DFT results

With r²SCAN, we obtain for La2Rh3IrSi4 in P-4m2 an atomic volume of 17.6 A^3/atom. Calculations on PtCrTiO6 in P4_2nm, No. 102 with r²SCAN yield an atomic volume of 10.3 A^3/atom.